{"compound": "ordered Cs2AuAs0.5P0.5", "space_group": "Amm2, #38", "method": "TASK", "average electron effective mass [m_0]": 0.44}
{"compound": "RhPdCuAl", "space_group": "F-43m", "system": "neutral Pd-on-Cu antisite, 32-atom cell", "method": "HSE06", "near-Fermi-level density of states (DOS, window half-width ≈ 0.4 eV) [states/eV per atom]": 0.254}
{"compound": "Y3CuAl3Ge2", "space_group": "P31m", "system": "neutral Al vacancy, 27-atom cell, from the pure elements", "method": "vdW-DF3-opt2", "remark": "doubtful: it includes the strain energy of another functional's geometry", "formation enthalpy [eV]": 1.57}
{"compound": "K2Rb2CdP2", "space_group": "R3m, #160", "method": "PET-OMat-S (machine-learned potential)", "arithmetic mean of the Voigt and Reuss shear moduli [GPa]": 6.62, "Hill Young's modulus E_H [GPa]": 17.26, "highest Γ-point phonon frequency of the simulation cell [1/cm]": 324.6, "ΔH_mix relative to Rb4CdP2 (R-3m) and K4CdP2 (R-3m) [meV atom⁻¹]": 6.691, "Hill-averaged Poisson ratio": 0.304, "polycrystalline longitudinal elastic wave velocity v_l [km s⁻¹]": 3.032}
{"compound": "AgS2TaO7", "space_group": "Cmcm, #63", "method": "rev-vdW-DF2", "directionally averaged hole effective mass (harmonic mean) [m_0]": 3.653}
{"compound": "K3LaBr6 (11-20) surface", "space_group": "R-3, #148", "system": "4.1 Å film", "method": "HSE06", "conduction band minimum below the vacuum level [eV]": 3.05}
{"compound": "CrAl7", "space_group": "Fm-3m, #225", "system": "N_i× center, 32-atom cell", "method": "LDA", "near-Fermi-level density of states (DOS, window half-width ≈ 0.4 eV) [states/eV per atom]": 0.493, "DOS spin polarization near E_F [%]": -3.13, "maximum site-projected spin moment [μ_B]": 2.526}
{"compound": "MnRh3Pt (010) surface", "space_group": "P21/m, #11", "system": "5.7 Å film", "method": "PBEsol+DMFT", "remark": "not the ground state", "largest paramagnetic-state d-shell local moment at long times [μ_B]": 3.957, "highest instantaneous on-site magnetic moment of the d electrons [μ_B]": 4.062}
{"compound": "MnFe11Ir4", "space_group": "Pm-3m, #221", "method": "OFR2", "near-Fermi-level density of states (DOS, window half-width ≈ 0.4 eV) [states/eV per atom]": 0.803, "DOS spin polarization near E_F [%]": 9.86, "maximum site-projected spin moment [μ_B]": 3.148}
{"compound": "MgCrPd6", "space_group": "P4/mmm, #123", "method": "r²SCAN", "near-Fermi-level density of states (DOS, window half-width ≈ 0.4 eV) [states/eV per atom]": 0.912, "maximum site-projected spin moment [μ_B]": 3.481}
{"compound": "Fe2CoGaC", "space_group": "P2/m, #10", "system": "N_C center, 1 in 6", "method": "GAM", "remark": "doubtful: it includes the strain energy of another functional's geometry", "ΔE_sub [eV]": -0.31}
{"compound": "zinc diarsenide (ZnAs2)", "space_group": "P43212, #96", "system": "(100) face, 8.0 Å film", "method": "PBEsol", "E_vac − E_VBM [eV]": 4.55}
{"compound": "Ca3Pd2Ag", "space_group": "P4/mmm", "method": "BEEF-vdW", "near-Fermi-level density of states (DOS, window half-width ≈ 0.2 eV) [states/eV per atom]": 0.372}
{"compound": "CsAuClF2", "space_group": "C2/m, #12", "method": "r²SCAN+SOC", "mean atomic volume [Å3/atom]": 27.3}
{"compound": "TaV2Ni6Zn3", "space_group": "Cmmm, #65", "method": "PBEsol", "formation energy per atom [eV/atom]": -0.26}
{"compound": "Tl5F3Br2", "space_group": "C2/m", "system": "Cl substituting for F (4-fold site), 1 in 9", "method": "LDA", "remark": "doubtful: it includes the strain energy of another functional's geometry", "ΔE_sub [eV]": 1.34}
{"compound": "Mg3Pd2Ag3", "space_group": "P-62m", "system": "(10-10) surface, 12.6 Å film", "method": "optB88-vdW", "calculated band-gap energy [eV]": 0.00}
{"compound": "Rb2ZnP2Se6", "space_group": "P-1, #2", "system": "Sb_Se center (site 5 of 6), 1 in 24", "method": "SCAN+rVV10", "remark": "doubtful", "calculated maximum bandgap in the neighbourhood of the Fermi energy [eV]": 0.812}
{"compound": "ZrPtSi2", "space_group": "P21/m, #11", "system": "Va_Si× center (8-fold site), 32-atom cell", "method": "HSE06", "near-Fermi-level density of states (DOS, window half-width ≈ 0.4 eV) [states/eV per atom]": 0.283}
{"compound": "RbZnInAs2 (100) surface", "space_group": "C2/m, #12", "system": "6.7 Å film", "method": "HISS", "remark": "doubtful: it includes the strain energy of another functional's geometry", "surface energy [J/m2]": 0.36}
{"compound": "ordered Mg0.6Zn0.4S0.2Te0.8", "space_group": "Cm, #8", "method": "M06-SX", "calculated band-gap energy [eV]": 1.69}
{"compound": "Hf2Sn (001) surface", "space_group": "I4/mmm, #139", "system": "19.2 Å film", "method": "PBEsol", "E_vac − E_F [eV]": 3.96}
{"compound": "pyrite-type GeN2", "space_group": "Pa-3, #205", "system": "Ta_Ge center, 1 in 8", "method": "DD-PBE0", "calculated maximum bandgap in the neighbourhood of the Fermi energy [eV]": 0.904, "net magnetic moment of the simulation cell (spin only) [μ_B]": 1, "maximum site-projected spin moment [μ_B]": 0.466}
{"compound": "TlCuBiCl6", "space_group": "C2", "system": "(100) surface, 10.4 Å film", "method": "r²SCAN", "E_vac − E_VBM [eV]": 6.97}
{"compound": "Pd2BiTe3", "space_group": "P-3m1, #164", "system": "Mo_Bi center, 1 in 6", "method": "r²SCAN", "near-Fermi-level density of states (DOS, window half-width ≈ 0.4 eV) [states/eV per atom]": 0.525}
{"compound": "InSbGeTe4", "space_group": "R3m, #160", "system": "free-standing 2D crystal, 2 layers", "method": "HSE03", "calculated band-gap energy [eV]": 0.29}
{"compound": "Ag2CuAl", "space_group": "P4mm, #99", "method": "vdW-DF3-opt2", "near-Fermi-level density of states (DOS, window half-width ≈ 0.2 eV) [states/eV per atom]": 0.250, "average band velocity magnitude at E_F [10⁵ m/s]": 10.31}
{"compound": "sodium hexafluoronickelate(III) (Na3NiF6)", "space_group": "P21/c, #14", "method": "BEEF-vdW", "calculated highest occupied to lowest unoccupied eigenvalue gap [eV]": 0.439}
{"compound": "HfNb2Si2", "space_group": "P4/mbm", "method": "PET-OMAD-S (machine-learned potential)", "mean atomic volume [Å3/atom]": 16.2}
{"compound": "Pt4SSe7", "space_group": "P3m1", "system": "I substituting for Se (site 1 of 7), 1 in 21", "method": "r²SCAN+D3(BJ)", "near-Fermi-level density of states (DOS, window half-width ≈ 0.4 eV) [states/eV per atom]": 0.265}
{"compound": "CoMnO3", "space_group": "R-3", "system": "Fe substituting for Mn, 1 in 8", "method": "r²SCAN", "net magnetic moment of the simulation cell (spin only) [μ_B]": 1}
{"compound": "MgLa2Sn9", "space_group": "P4/mmm", "system": "neutral Sn vacancy (site 1 of 4), 24-atom cell, from the pure elements", "method": "PBEsol", "remark": "doubtful", "formation enthalpy [eV]": 0.62}